Q: What does PBEsol ΔSCF on r2SCAN+rVV10 geometries give for a C atom (in C8H25HfN4; bonded to 3 H and N; C-N 1.46 Å; one of 2 alike) of reacted Hf(NMe2)4 (turned into C8H25HfN4 (with H from the slab, on O)) on Si0.5Ge0.5(100), with OH on each dimer's Si and H on its Ge, on alternate sides of the row (coverage 0.82 per nm²) (remark: its lab check passed, but had no case like this; one random arrangement of the alloy; other products may be lower)?
A: The C 1s BE (vs. E_vac of the adsorbate-free surface, one-point calibration to experiment) is 289.57 eV.

Q: What does r2SCAN ΔSCF on r2SCAN+rVV10 geometries give for a C atom (in a molecule with no bond to the surface; bonded to H, 2 C and Ru; C-C 1.41 to 1.42 Å, C-Ru 2.25 Å; one of 6 alike) of intact adsorbed (benzene)(1,3-cyclohexadiene)ruthenium on OH-terminated amorphous Al₂O₃ (7.2 OH nm⁻²) (coverage = 0.90/nm2) (remark: its lab check passed, but had no case like this; one small patch, and a learned potential made the glass; the surface is metastable, as it has a lower form)?
A: The C 1s BE (vs. E_vac of the adsorbate-free surface, one-point calibration to experiment) is 289.82 eV.

Q: What does PBEsol ΔSCF on r2SCAN+rVV10 geometries give for a C atom (bonded to 3 H and N; C-N 1.47 Å; one of 3 alike) of intact adsorbed Zr(NEtMe)4 on OH-terminated m-ZrO₂(1̄11) (4.5 bridging OH nm⁻²) (coverage = 0.75/nm2) (remark: its lab check passed, but had no case like this; a bond of the surface opens)?
A: The C 1s BE (vs. E_vac of the adsorbate-free surface, one-point calibration to experiment) is 289.61 eV.

Q: What does r2SCAN ΔSCF on r2SCAN+rVV10 geometries give for a C atom (in CH3; bonded to 3 H, and to C of the surface) of reacted GaMe3 (split into C2H6Ga (on O) and C2H6 (with CH3 from the slab, with no bond to the surface)) on α-cristobalite SiO2(101) with 4.9 OCH3 per nm² (coverage 0.61 per nm²) (remark: its lab check passed, but had no case like this; other products may be lower)?
A: The C 1s BE (vs. E_vac of the adsorbate-free surface, one-point calibration to experiment) is 289.37 eV.

Task: estimate the r2SCAN ΔSCF on r2SCAN+rVV10 geometries result for a C atom (bonded to H, N and C, and to Si of the surface) of intact adsorbed pyrrole on pristine NiSi(010) in the Pnma setting with b as the smallest lattice parameter (coverage = 0.89/nm2) (remark: its lab check passed, but had no case like this; the thin slab distorts; the surface is metastable, as it has a lower form).
Answer: C 1s core-level binding energy relative to E_F (calibrated against one experimental peak) 285.41 eV

Q: What does HSE06 ΔSCF on r2SCAN+rVV10 geometries give for a C atom (bonded to 3 H and N; one of 8 alike) of intact adsorbed Hf(NMe2)4 on pristine (010) facet of β-phase Ga₂O₃ (coverage = 0.73/nm2) (remark: its lab check passed, but had no case like this; the surface is metastable, as it has a lower form; partly dissociated, with a bond stretched by over 18%; a bond of the surface opens)?
A: The C 1s BE (vs. E_vac of the adsorbate-free surface, one-point calibration to experiment) is 291.44 eV.

Q: What does HSE06 ΔSCF on r2SCAN+rVV10 geometries give for a C atom (in C6O5W; bonded to O and W; one of 4 alike) of reacted W(CO)6 (split into C6O5W (on Ga and N) and O (on Ga)) on bare GaN (101̄0) substrate (coverage = 1.01/nm2) (remark: its lab check passed, but had no case like this; other products may be lower; less sure, as electrons probably drifted into a level that the hole pulls down)?
A: The C 1s BE (vs. E_vac of the adsorbate-free surface, one-point calibration to experiment) is 292.21 eV.

Q: What does HSE06 ΔSCF on r2SCAN+rVV10 geometries give for a C atom (bonded to 3 H and N; one of 4 alike) of intact adsorbed Hf(NEtMe)4 on bare MgO (100) substrate (coverage = 0.71/nm2) (remark: its lab check passed, but had no case like this)?
A: The C 1s BE (vs. E_vac of the adsorbate-free surface, one-point calibration to experiment) is 289.90 eV.

Q: What does PBEsol ΔSCF on r2SCAN+rVV10 geometries give for a C atom (bonded to O and Co, and to 3 Co of the surface; one of 2 alike) of intact adsorbed CoCp(CO)2 on bare Co(0001) slab (coverage = 1.19/nm2) (remark: its lab check passed, but had no case like this)?
A: The C 1s core-level binding energy relative to E_F (calibrated against one experimental peak) is 285.59 eV.

Task: estimate the r2SCAN ΔSCF on r2SCAN+rVV10 geometries result for a C atom (in C9H21O3Ti; bonded to H, O and 2 C; C-O 1.41 Å, C-C 1.52 Å; one of 2 alike) of the adsorbed product of the step O-H* + Ti(OiPr)4 → O-Ti(OiPr)3* + iPrOH on hydroxylated wurtzite ZnO(0001) (5.6 bridging OH/nm²) (coverage = 0.92/nm2) (remark: its lab check passed, but had no case like this; the slab has an unscreened polarization field; the slab's own field lowers the top's lines by roughly 0.2 eV against the substrate's; the product may have lower forms).
Answer: C 1s BE (vs. E_vac of the adsorbate-free surface, one-point calibration to experiment) 289.04 eV

Task: estimate the r2SCAN ΔSCF on r2SCAN+rVV10 geometries result for a C atom (in C2F3O2; bonded to 3 F and C) of the adsorbed product of the step OH* + CF3COOH → O2CCF3* + H2O on hydroxylated rutile SnO2(110), with 4.7 terminal OH and 4.7 bridging OH per nm² (coverage 0.78 per nm²) (remark: its lab check passed, but had no case like this; the product may have lower forms).
Answer: C 1s BE (vs. E_vac of the adsorbate-free surface, one-point calibration to experiment) 297.25 eV

Task: estimate the PBEsol ΔSCF on r2SCAN+rVV10 geometries result for a C atom (in C5H16NSi, which has no bond to the surface; bonded to 3 H and N; C-N 1.49 Å) of reacted SiMe3(NMe2) (turned into C5H16NSi (with H from the slab, with no bond to the surface)) on OH-terminated amorphous Ta₂O₅ (4.7 OH nm⁻²) (coverage = 0.79/nm2) (remark: its lab check passed, but had no case like this; one small patch, and a learned potential made the glass; the surface is metastable, as it has a lower form; other products may be lower).
Answer: C 1s BE (vs. E_vac of the adsorbate-free surface, one-point calibration to experiment) 290.95 eV

Q: What does r2SCAN ΔSCF on r2SCAN+rVV10 geometries give for a C atom (in C11H24N3Zr; bonded to 3 H and N; one of 5 alike) of reacted ZrCp(NMe2)3 (turned into C11H24N3Zr (with H from the slab, on Hf and O)) on OH-terminated m-HfO₂(001) (7.6 bridging OH nm⁻²) (coverage = 0.95/nm2) (remark: its lab check passed, but had no case like this; other products may be lower)?
A: The C 1s BE (vs. E_vac of the adsorbate-free surface, one-point calibration to experiment) is 290.75 eV.

Task: estimate the r2SCAN ΔSCF on r2SCAN+rVV10 geometries result for a C atom (in C4H10Al; bonded to 3 H and C; C-C 1.54 Å) of reacted AlEt3 (split into C4H10Al (on Al and N) and C2H5 (on Al)) on bare AlN(10-10) (coverage 1.08 per nm²) (remark: its lab check passed, but had no case like this; other products may be lower).
Answer: C 1s BE (vs. E_vac of the adsorbate-free surface, one-point calibration to experiment) 290.37 eV

Task: estimate the HSE06 ΔSCF on r2SCAN+rVV10 geometries result for a C atom (in C2H2; bonded to H and C, and to Si of the surface; one of 2 alike) of reacted C2H2 (inserted into a surface Si-Si bond) on Si(100)-2×1 surface saturated with H–Si–Si–OH dimers, all oriented the same way within a row (coverage = 0.85/nm2) (remark: the surface is metastable, as it has a lower form; other products may be lower; less sure, as electrons probably drifted into a level that the hole pulls down).
Answer: C 1s BE (vs. E_vac of the adsorbate-free surface, one-point calibration to experiment) 288.30 eV

Q: What does HSE06 ΔSCF on r2SCAN+rVV10 geometries give for a C atom (bonded to 2 H, N and C; one of 3 alike) of intact adsorbed NEt3 on hydroxylated anatase TiO2(001), with 4.7 terminal OH per nm² (coverage 0.78 per nm²) (remark: the real surface's full reconstruction is left out; at best metastable, as a reacted form is lower)?
A: The C 1s BE (vs. E_vac of the adsorbate-free surface, one-point calibration to experiment) is 290.86 eV.

Q: What does RPBE ΔSCF on r2SCAN+rVV10 geometries give for a C atom (bonded to 3 H and O; one of 4 alike) of intact adsorbed Ti(OMe)4 on Ir(111), with a quarter layer of O in fcc hollows (2×2) (coverage 0.98 per nm²) (remark: its lab check passed, but had no case like this; a bond of the surface opens)?
A: The C 1s core-level binding energy relative to E_F (calibrated against one experimental peak) is 285.30 eV.

Task: estimate the r2SCAN ΔSCF on r2SCAN+rVV10 geometries result for a C atom (bonded to 2 H and 2 C; 2.7 Å above the adsorbate-free surface's top heavy atom) of intact adsorbed Ru(EtCp)2 on clean c-TaN(100) with a distorted structure (coverage = 0.65/nm2) (remark: its lab check passed, but had no case like this; the thin slab distorts; the surface is metastable, as it has a lower form; a lower magnetic state wasn't used; partly dissociated, with a bond stretched by over 18%; the slab is probably too thin, so it may be 0.4 eV off; a bond of the surface opens).
Answer: C 1s core-level binding energy relative to E_F (calibrated against one experimental peak) 285.65 eV

Task: estimate the r2SCAN ΔSCF on r2SCAN+rVV10 geometries result for a C atom (in C6H18N3Ti; bonded to 3 H and N; one of 6 alike) of the adsorbed product of the step Ti(NMe2)4 → Ti(NMe2)3* + NMe2* on 0.5 ML O(3-fold hollow)/W(110)-(2×1) (coverage = 0.88/nm2) (remark: its lab check passed, but had no case like this; the product may have lower forms).
Answer: C 1s core-level binding energy relative to E_F (calibrated against one experimental peak) 285.14 eV

Task: estimate the r2SCAN ΔSCF on r2SCAN+rVV10 geometries result for a surface C atom (bonded to 3 Si, and to Si of the adsorbate; 0.1 Å above the adsorbate-free surface's top heavy atom) beside reacted SiMe3Cl (split into C2H6ClSi (on C and Si) and CH3 (on Si)) on bare 4H-polytype SiC(112̄0) (coverage = 0.93/nm2) (remark: its lab check passed, but had no case like this; other products may be lower).
Answer: C 1s BE (vs. E_vac of the adsorbate-free surface, one-point calibration to experiment) 288.66 eV, ΔBE(C 1s) vs. the substrate peak 0.85 eV, initial-state component of the C 1s binding energy shift with respect to the substrate line 0.75 eV and final-state (screening) contribution to the C 1s binding energy shift from the substrate line 0.10 eV

Q: What does PBEsol ΔSCF on r2SCAN+rVV10 geometries give for a C atom (in C4H10N; bonded to 3 H and C; one of 2 alike) of the adsorbed product of the step SiH2(NEt2)2 → SiH2(NEt2)* + NEt2* on clean (100) surface of germanium with p(2×2) ordering of buckled dimers (coverage = 0.78/nm2) (remark: its lab check passed, but had no case like this; the product may have lower forms)?
A: The C 1s BE (vs. E_vac of the adsorbate-free surface, one-point calibration to experiment) is 289.63 eV.

Q: What does PBEsol ΔSCF on r2SCAN+rVV10 geometries give for a C atom (bonded to 2 H, N and C) of intact adsorbed EtNH2 on bare RuAl (110) substrate (coverage = 1.00/nm2) (remark: its lab check passed, but had no case like this)?
A: The C 1s core-level binding energy relative to E_F (calibrated against one experimental peak) is 286.23 eV.

Task: estimate the RPBE ΔSCF on r2SCAN+rVV10 geometries result for a C atom (in C8H13Pt; bonded to 3 H and C) of the adsorbed product of the step Pt(MeCp)Me3 → Pt(MeCp)Me2* + Me* on bare Al(111) slab (coverage = 0.91/nm2) (remark: its lab check passed, but had no case like this; the product may have lower forms; the hole is probably overscreened in this small cell; a charge-transfer final state, so the main line may lie higher).
Answer: C 1s core-level binding energy relative to E_F (calibrated against one experimental peak) 285.64 eV

Q: What does HSE06 ΔSCF on r2SCAN+rVV10 geometries give for a C atom (bonded to 3 H and Si; one of 3 alike) of intact adsorbed SiMe3Cl on bare InP (110) substrate (coverage = 0.68/nm2) (remark: its lab check passed, but had no case like this)?
A: The C 1s BE (vs. E_vac of the adsorbate-free surface, one-point calibration to experiment) is 289.89 eV.